Computed values

Calculations on the reaction of H3O⁺(aq) with the AlN model cluster Al(OH)2(H2O)-NHAl(OH)2(H2O) that hydrolyzes the Al–N bond (3 further explicit waters, etchant at 1 mol/L, hydrolysis) with ωB97M-V/SMD//B3LYP-D4 (remark: this method missed its lab check; includes the metal's uptake of water; the metal may hold too few waters; forms with a further bridge, which can be much lower, were left out) yield a ΔE_elec of the product complex vs. separated reactants of -175.7 kJ mol⁻¹.
Calculations on the band of the C-H stretch of CH3 bonded to N (the lower in wavenumber of 2 such; 3 modes per cell) at the reacting site after the step Hf(NMe2)4 → Hf(NMe2)3* + NMe2* on bare Ir(111) (1.0 nm² cell) with rev-vdW-DF2 (remark: such values missed their lab check in r2SCAN+rVV10; the product may have lower forms) yield an intensity-weighted average harmonic wavenumber of 2802 cm-1.
With r²SCAN+rVV10, we obtain for the reaction O-Ta(NMe2)4* + H2 → O-TaH(NMe2)3* + HNMe2 (co-reactant's ligand exchange; following O-H* + Ta(NMe2)5 → O-Ta(NMe2)4* + HNMe2; the grafted Ta is bonded to one O of the surface) on α-cristobalite SiO2(101) with 4.9 single silanols per nm² (1.63 nm² cell) (remark: charges from the smooth valence density) an effective Bader charge at the TS geometry of the Ta atom taking part in the reaction of 2.65 e and an effective Bader charge at the TS geometry of the N atom taking part in the reaction of -1.24 e.
Calculations on gaseous Mg(NMe2)(OH) (name: (dimethylamido)(hydroxo)magnesium) with binary-encounter-Bethe (BEB) theory on Hartree-Fock orbitals with an ωB97M-V threshold (remark: this method missed its lab check) yield a maximum total electron-impact ionization cross section of 12.6 Å².
With binary-encounter-Bethe (BEB) theory on G0W0 levels//ωB97X-D3(BJ), we obtain for gaseous B(OMe) (name: methoxoboron) (remark: not checked against measurements) a rate coefficient for ionization by electron impact (Maxwell–Boltzmann distribution, k_BT_e = 2 eV) of 2.1e-16 m³/s, a rate coefficient for ionization by electron impact (Maxwell–Boltzmann distribution, k_BT_e = 3 eV) of 1.5e-15 m³/s, a rate coefficient for ionization by electron impact (Maxwell–Boltzmann distribution, k_BT_e = 5 eV) of 8.7e-15 m³/s and a rate coefficient for ionization by electron impact (Maxwell–Boltzmann distribution, k_BT_e = 10 eV) of 4.3e-14 m³/s.
With r²SCAN+rVV10//rev-vdW-DF2, we obtain for the reaction Mo(CH2CHCH2)Cp(CO)2* → Mo(CH2CHCH2)Cp(CO)* + CO* on Mo(321) precovered with 6.6 CO per nm² (1.67 nm² cell) (remark: the same calculation in rev-vdW-DF2 missed its lab check on clean surfaces' barriers; the saddle has no imaginary mode on a rigid slab; any barrier to entering the layer is left out; the saddle is mainly another motion than the bond's breaking) an apparent activation energy relative to the gas-phase reactant of -3.68 eV.
Calculations on gaseous CF2I (name: difluoroiodomethyl radical) with binary-encounter-Bethe (BEB) theory on G0W0 levels//ωB97X-D3(BJ) (remark: not checked against measurements) yield an energy of the electron-impact ionisation cross-section maximum of 78 eV.
With DFT (r2SCAN), we obtain for a P-for-Si substitution complexed with a Sc-for-Si substitution (P_Si–Sc_Si) in 4H-SiC (4H polytype, charge 0, on the Si site with 4 C at 1.88 to 1.89 Å) (remark: such values missed their lab check) an initial-state C 1s core-level shift ΔEB with respect to the perfect crystal for the atom at 1.2 Å from the defect centre of -0.20 eV, an initial-state EB(defective) − EB(pristine) for C 1s, averaged over 2 atoms 2.4 Å from the defect center of 0.84 eV, a carbon 1s initial-state core-level shift (CLS) in binding energy with respect to the pristine crystal, for the one atom with the lower value among 2 inequivalent types 2.6 Å from the center of the defect of -0.98 eV, an initial-state ΔEB(C 1s) w.r.t. perfect crystal (one atom at r = 2.6 Å from defect center, higher-valued of 2 site types at this r) of -0.89 eV, an initial-state Si 2p core-level shift ΔEB with respect to the perfect crystal for the atom at 2.6 Å from the defect centre of 0.04 eV and an initial-state C 1s core-level shift ΔEB with respect to the perfect crystal for the atom at 3.2 Å from the defect centre of 0.70 eV.
Calculations on the reaction of H3O⁺(aq) with the GeSe model cluster GeH2(OH)-SeGeH3 that hydrolyzes the Ge–Se bond (3 further explicit waters, etchant at 1 mol/L, associative path) with B3LYP-D4/C-PCM (remark: this method missed its lab check; probably too high, as the hydronium must stay beside the bond) yield a Gibbs free energy increase at 25 °C between the two points that define the ωB97M-V barrier of 86.0 kJ mol⁻¹.
Calculations on a C-for-O substitution complexed with a La-for-Hf substitution (C_O–La_Hf) in baddeleyite-type HfO2 (on the O site with 3 Hf neighbours at a mean 2.08 Å, net spin 1 μB at charge +2 and 2 μB at charge +1, in a metastable form at charge +2) with DD-r²SCAN + one-dimensional multiphonon theory with HSE06 coupling (remark: it has rearranged away from the named sites; one charge is never the lowest (negative U); from an extrapolated curve; other routes probably dominate; such values missed their lab check badly, and real capture can be far faster) yield an electron capture cross section by direct multiphonon emission at 300 K for the defect in charge state +2 of 1.2e-22 cm².
Calculations on gaseous POCl3 (name: phosphoryl chloride) with binary-encounter-Bethe (BEB) theory on G0W0 levels//ωB97X-D3(BJ) (remark: this method missed its lab check) yield a maximum total electron-impact ionization cross section of 13.6 Å².
Calculations on C on Si's site with added H near the interface of nitrided SiO2 on 4H-SiC(11-20) (2.3 Å into the 4H-SiC from interface 1) with hybrid DFT (HSE06) (remark: one site in one model; the passivant doesn't stay bonded at the defect; this method missed its lab check) yield an ε(+1/0) − E_VBM, 4H-SiC of 1.71 eV and an ε(0/-1) − E_VBM, 4H-SiC of 2.53 eV.
Calculations on an ordered monolayer of the phosphonic acid C6H6F9O3P (R-PO(OH)2 → RPO3H* + ½ H2, R = 1H,1H,2H,2H-perfluorohexyl) on bare Ru(0001) with BEEF-vdW on rev-vdW-DF2 geometries (remark: not checked against measurements; a small difference, which magnifies errors) yield a ΔE_rxn per additional molecule for a coverage change from 2.27 to 2.65 nm⁻² (exothermic if negative) of -2.6 eV and a ΔE_rxn per additional molecule for a coverage change from 2.65 to 3.17 nm⁻² (exothermic if negative) of -2.9 eV.
With rev-vdW-DF2//r²SCAN+rVV10, we obtain for the reaction GeH3* → GeH2* + H* (decomposition of an adsorbed fragment; the group's H moves to a surface Si atom that is two bonds from its site, and its Ge atom bonds to a surface Si atom that is bonded to its site) at two neighbouring rebonded atoms at a step's foot (Si-GeH3 and Si-H) on otherwise clean Si(001)-2×1 with rebonded SB steps (4.73 nm² cell) (remark: not checked against measurements; a bare dimer is flat rather than buckled in some state; its electronic state is in doubt; the steps were kept buckled, though a level form with spins is lower in some methods) a ΔE_rxn of -0.64 eV.
With DFT (r2SCAN), we obtain for V substituting for Zr at the cation-centred (111) coherent twin boundary in ZrN in #225 (remark: not checked against measurements) a segregation energy at the site closest to the fault plane (negative = bound) of 0.878 eV, a segregation energy at the lowest-energy site near the fault (negative = bound) of 0.018 eV and a Δγ per 1% of sites (dilute random solution estimate) of 13.1 mJ/m².
With r²SCAN+rVV10, we obtain for atomic N adsorbed on AlN(10-10), with one NH2 on each top Al and one H on each top N (coverage 1.08 per nm², reacted: N2H2 (with NH2 from the surface, on Al)) (remark: not checked against measurements; other products may be lower) an E_ads for reactive adsorption from the gas phase (negative if exothermic) of -2.45 eV.